Simulation summary

DFT-r2SCAN run on Mo(110)(2×1)-O at half-monolayer coverage, threefold-hollow sites, one impact of a neutral 50 eV Ar atom, incident along the normal, on a line that passes 0.97 Å from Mo 0.1 Å below the top and 1.70 Å from Mo at the top, slab at 0 K (remark: not checked against measurements; a longer run might end differently; one trajectory, not a mean) finished: net impact-induced energy change after slab relaxation, counting departed species at rest and taking the unimpacted slab plus free projectile as zero = 0.29 eV
RPBE on r2SCAN geometries run on uncovered Cu(111) substrate, one impact of a neutral 5 eV O atom, 0 K slab, normal-incidence trajectory whose line lies 0.71 Å and 1.90 Å from two Cu atoms at the top (remark: not checked against measurements; one trajectory, not a mean) finished: ΔE_lasting = E(relaxed slab with O) + E(whatever left it, at rest) − E(untouched slab) − E(free O) = -3.99 eV
RPBE on r2SCAN geometries run on Si(100)-(2×1), with one OH and one H on each dimer, and every OH on the same side of the row, after 3.4 exchanges per nm² of OH for Cl, one impact of a neutral 25 eV Ar atom, incident along the normal, on a line that passes 1.39 Å from Cl 1.9 Å above the top and 1.74 Å from Si 0.1 Å below the top, slab at 0 K (remark: not checked against measurements; a longer run might end differently; one trajectory, not a mean) finished: net impact-induced energy change after slab relaxation, counting departed species at rest and taking the unimpacted slab plus free projectile as zero = 2.39 eV
PBEsol on r2SCAN geometries run on a-SiO₂ surface at a free OH coverage of 1.4 per nm², one impact of a neutral 25 eV O atom, incident along the normal, aimed at a point 0.1 Å from the highest Si atom, on a line that passes 1.28 Å from O at the top and 1.96 Å from H 0.1 Å above the top, slab at 0 K (remark: not checked against measurements; one trajectory, not a mean; a learned potential made the glass) finished: net impact-induced energy change after slab relaxation, counting departed species at rest and taking the unimpacted slab plus free projectile as zero = 2.00 eV